Simulation summary

[DFT-r2SCAN] beryllium diphosphide (BeP2) [P2_1/c]: static relative permittivity ε_r screening a point charge = 8.8
[DFT-r2SCAN] β-calcium pentafluoroaluminate: static relative permittivity ε_r screening a point charge = 6.0
[DFT-r2SCAN] Be2Ge2AsP3 [C2]: static relative permittivity ε_r screening a point charge = 11.1
[DFT-r2SCAN] lithium zinc antimonide (LiZnSb) [F-43m]: static relative permittivity ε_r screening a point charge = 18.2
[DFT-r2SCAN] BeGeP2 [I-42d]: static relative permittivity ε_r screening a point charge = 10.7
[r²SCAN+rVV10] BaS4Sn3 [Cm]: static relative permittivity ε_r screening a point charge = 26.4
[DFT-r2SCAN] GaS6Y3 [Cmc2_1]: static relative permittivity ε_r screening a point charge = 12.8
[DFT-r2SCAN] GaGeKS4 [P2_1]: static relative permittivity ε_r screening a point charge = 7.4
[DFT-r2SCAN] CuKS3Zr [Cmcm]: static relative permittivity ε_r screening a point charge = 28.2
[r²SCAN+rVV10] BiCuTe2 [P3m1]: static relative permittivity ε_r screening a point charge = 80.1
[r²SCAN+rVV10] MgBeSn2As4 [I-4]: static relative permittivity ε_r screening a point charge = 13.1
[r²SCAN+rVV10] CdMg5S6 [C2/m]: static relative permittivity ε_r screening a point charge = 15.9
[DFT-r2SCAN] Rb3W2N5 [I41]: static relative permittivity ε_r screening a point charge = 11.5
[r²SCAN+rVV10] rubidium metatitanate (Rb2TiO3) [Cmce]: static relative permittivity ε_r screening a point charge = 7.3
[r²SCAN+rVV10] Rb4Se4Zr [P4_2/nmc]: static relative permittivity ε_r screening a point charge = 6.4
[r²SCAN+rVV10] Ga2SSi [I-42d]: static relative permittivity ε_r screening a point charge = 13.7